Computed values

DFT (PBEsol) predicts that Cu$_{3}$Ni$_{2}$ (space group C2/m, #12) (-0.75% (100) biaxial strain) (remark: doubtful) has a N(E) within ~0.2 eV of E$_{F}$ of 0.713 states/eV per atom.

DFT (r2SCAN) predicts that PdPtTe2 (space group P-3m1) has a N(E) within ~0.2 eV of E$_{F}$ of 0.483 states/eV per atom and a Fermi-surface average of v$_{F}$ of 5.737 10⁵ m/s.